First-principles data

According to rev-vdW-DF2, PdSeS (Pca21, no. 29) has an a-axis lattice constant of 5.683 Å, a c-axis lattice parameter of 5.774 Å, a density of 5.963 g cm⁻³, a mean NN distance of 2.301 Å, a shortest Pd nearest-neighbour distance of 2.358 Å and a distance from palladium to the furthest atom in its first coordination sphere of 2.477 Å. At the PBEsol level, intermetallic LaY3Pt4Bi4 (Cm, no. 8) ((001)-plane biaxial strain: -1.2%) shows an a-axis lattice constant of 15.54 Å, a lattice parameter b of 4.684 Å, a c-axis lattice parameter of 8.295 Å, a density of 11.29 g cm⁻³, a mean NN distance of 2.854 Å and a shortest La nearest-neighbour distance of 2.927 Å. According to PBE, HfMoN2 (hafnium molybdenum nitride) (Imm2, no. 44) has an a-axis lattice constant of 2.997 Å, a lattice parameter b of 11.58 Å, a c-axis lattice parameter of 5.087 Å, a density of 11.38 g cm⁻³, a mean NN distance of 2.210 Å and a shortest N nearest-neighbour distance of 2.193 Å. At the PBE+D3(BJ) level, SnPtSe4 (P-3m1) shows an a-axis lattice constant of 3.811 Å, a c-axis lattice parameter of 10.76 Å, a density of 7.728 g cm⁻³ and a mean NN distance of 2.630 Å. At the PBEsol level, VNbO4 (I-4m2) (spins ferromagnetic) shows an a-axis lattice constant of 3.857 Å, a c-axis lattice parameter of 9.634 Å, a density of 4.817 g cm⁻³ and a mean NN distance of 1.969 Å. At the PBE+D3(BJ) level, ordered W0.5Mo0.5S2 (R3m, no. 160) (+1.5% uniaxial deformation along [1-100]) shows an a-axis lattice constant of 3.188 Å, a c-axis lattice parameter of 35.96 Å, a density of 6.483 g cm⁻³, a mean NN distance of 2.403 Å, a shortest Mo nearest-neighbour distance of 2.399 Å and a distance from molybdenum to the furthest atom in its first coordination sphere of 2.412 Å. According to r2SCAN, TiRuO3 (titanium ruthenium oxide) (R3c, no. 161) ((0001)-plane biaxial strain: -2%) has an a-axis lattice constant of 4.782 Å, a c-axis lattice parameter of 15.32 Å, a density of 6.467 g cm⁻³, a mean NN distance of 1.961 Å, a shortest O nearest-neighbour distance of 1.942 Å and a distance from oxygen to the furthest atom in its first coordination sphere of 2.102 Å. At the PBEsol level, Ag4CuAl5 (P-6m2) (-0.75% uniaxial strain along [0001]) shows an a-axis lattice constant of 2.908 Å, a c-axis lattice parameter of 21.36 Å, a density of 6.688 g cm⁻³, a mean NN distance of 2.695 Å, a shortest Cu nearest-neighbour distance of 2.545 Å and a distance from copper to the furthest atom in its first coordination sphere of 2.545 Å.